Calculated properties

1. Ni5 Pt1 [P6̄m2]: HSE (remark: doubtful: the cell isn't fully relaxed) calculated band gap 0.00 eV
2. As2 Ca2 Sr1 [P3̄m1]: PET-OMat-S+D3(BJ) (machine-learned potential) shear modulus (Hill average) 21.96 GPa, Young's modulus (Hill average) 55.47 GPa, elastic constant C11 72.83 GPa, elastic constant C12 31.09 GPa, elastic constant C13 29.16 GPa, elastic constant C33 42.05 GPa
3. Al1 B2 Ga1 N4 [Amm2], -1.6% biaxial strain in the (001) plane: DD-PBE0 calculated band gap 4.57 eV
4. Ca2SSe [R-3m], +1.5% uniaxial strain along [0001]: DFT-LDA volume 23.0 Å³ per atom
5. H6 Os1 Sr2 [Fm3̄m]: r²SCAN highest zone-centre vibration of the computed cell 1910 cm⁻¹
6. Mg1 S2 Zn1 [Pna2₁], +0.5% biaxial strain in the (001) plane: HSE calculated smallest direct gap 3.976 eV
7. Mo1 Nb1 Ta2 [F4̄3m]: PET-OMAD-S (machine-learned potential) (remark: without LO-TO splitting) top optical phonon 220 cm⁻¹
8. As2 Ca4 Cs3 Rb1 Sb2 [I4mm]: vdW-DF2 (remark: doubtful) hole mass (harmonic mean over directions) 1.396 m_e